Computed values

Rb2LiTlI4 (P2/m); DFT (PBEsol) (remark: doubtful: two programs disagree under PBEsol); lowest zone-center optical phonon frequency (negative if imaginary): -56.06 1/cm
Sn$_2$ScLiO$_6$ (No. 146), ε_[0001] = -1.2%, uniaxial; DFT (PBEsol); lowest zone-center optical phonon frequency (negative if imaginary): 171.0 1/cm